At the HSE06+D3(BJ) level, W2MoS6 (space group Cm, No. 8) shows an average volume per atom of 16.7 A^3/atom.

At the PBEsol level, Sn2AsS (space group R-3m, No. 166) (remark: doubtful) shows an avg. Fermi velocity vF of 6.749 10⁵ m/s.

At the MACE-MPA-0 (machine-learned potential) level, HfNb2C3 (space group P-3m1, No. 164) shows an incompressibility of 299 GPa.

According to PBEsol, Ta2Zr5 (space group I4/mmm) has an incompressibility of 109 GPa.

According to PET-OMAD-S+D3(BJ) (machine-learned potential), Cs4Sn4BrCl11 (space group Pm, No. 6) has a heat of formation of -1.59 eV/atom.

According to PBEsol, WTi2O6 (space group C2, No. 5) has a polycrystalline P-wave velocity of 4.975 km/s, a polycrystalline transverse sound velocity of 1.644 km/s and a Debye temperature from elastic constants of 202.6 K.

At the HSE06 level, KAgZrF6 (space group P312) shows an average volume per atom of 19.2 A^3/atom.

According to AM05, HgHfF6 (space group R-3, No. 148) (remark: doubtful: it relaxed to a cell whose proportions differ from the given one's by over 8%) has an effective mass of electrons of 0.68 m_0.